Task: estimate the revTPSS result for PtPdNi$_2$Ge$_4$ [Pm] (+3% [100]/[010] shear strain).
Answer: density of states within about 0.2 eV of the Fermi energy 0.347 states/eV per atom